First-principles data

| Crystal | Symmetry | Functional | Calculated density [g/cc] | E_compound − E_competing phases [meV per atom] | Cohesive energy [eV/atom] |
|---|---|---|---|---|---|
| BaLu₂O₄ | P2₁/m, #11 | r²SCAN | 7.57 | 46 | 6.68 |